First-principles data

We ran hybrid DFT (HSE06) on a (010) slab of Au₄Bi₃Sn₂ (C2/m) (8.4 Å thick layer) and found that its calculated band gap is 0.00 eV.